Calculated properties

## LuYTa$_{2}$O$_{8}$ (#5), lattice parameters set to LaYTa$_{2}$O$_{8}$ values
SevenNet-l3i5 (machine-learned potential) results
isotropic shear modulus μ (Hill approximation): 38.22 GPa
Young's modulus (Voigt–Reuss–Hill average): 101.7 GPa
polycrystalline Poisson's ratio ν (Hill average): 0.330
isotropic aggregate V$_{P}$: 4.395 km/s
isotropic aggregate V$_{S}$: 2.212 km/s
elastic-constant Debye temperature T$_{D}$: 311.3 K